Computed values

DFT (r2SCAN) predicts that AlB4As5 (space group R3m, No. 160) has a ΔHf of -0.06 eV/atom.

MS-B86bl predicts that In2SeS (space group P2/m, No. 10) (remark: doubtful: it includes the strain energy of another functional's geometry) has a ΔHf of -0.47 eV/atom.

BLYP predicts that AlAgTeSe (space group I2_12_12_1, No. 24) (remark: doubtful: it includes the strain energy of another functional's geometry) has a ΔHf of -0.60 eV/atom.

hybrid DFT (HSE06) gives KSe8 (space group I-4m2, No. 119) a ΔHf of -0.08 eV/atom.